Ni3Al (Pm-3m), S trapped at a vacancy of Ni; r2SCAN meta-GGA (remark: not checked against measurements; run without spin, though r2SCAN would give the crystal moments); log10 of the vacancy concentration per host atom required to trap 50% of the S at 100 °C -37.6; log10 of the vacancy concentration per host atom required to trap 50% of the S at 400 °C -21.7; log10 of the vacancy concentration per host atom required to trap 50% of the S at 800 °C -14.4
cubic platinum dialuminide (No. 225), V_Al–S complex; RPBE on rescaled r2SCAN geometries (remark: not checked against measurements; the lowest interstitial has a host atom off its site, which may take a high barrier to reach; in the undisturbed crystal it would dissolve less, bind to vacancies much more strongly and perhaps move faster); log10 of the vacancy concentration per host atom required to trap 50% of the S at 100 °C -8.3; log10 of the vacancy concentration per host atom required to trap 50% of the S at 400 °C -4.4; log10 of the vacancy concentration per host atom required to trap 50% of the S at 800 °C -2.7